Computed values

DFT-r2SCAN run on heavily Sn-doped In2O3 (Ia-3) with 1.56% substitution on the In sublattice (4.8×10²⁰ cm⁻³), periodic array of neutral dopants, site beside 6 O, at the undoped r2SCAN lattice, a competing form, moved to the site beside 6 O, site symmetry 2 (remark: not checked against measurements) finished: energy relative to the preferred form with site symmetry -3 = 0.070 eV, mean nearest-neighbor distance of Sn = 2.104 Å, shortest nearest-neighbor distance of Sn = 2.063 Å, longest nearest-neighbor distance of Sn = 2.144 Å, displacement of Sn from the lattice site = 0.01 Å
DFT-r2SCAN run on heavily Ga-doped In2O3 (Ia-3) with 1.56% substitution on the In sublattice (4.8×10²⁰ cm⁻³), periodic array of neutral dopants, site beside 6 O, at the undoped r2SCAN lattice, a competing form, moved to the site beside 6 O, site symmetry 2 (remark: not checked against measurements) finished: energy relative to the preferred form with site symmetry -3 = 0.10 eV, mean nearest-neighbor distance of Ga = 2.068 Å, shortest nearest-neighbor distance of Ga = 2.000 Å, longest nearest-neighbor distance of Ga = 2.130 Å, displacement of Ga from the lattice site = 0.01 Å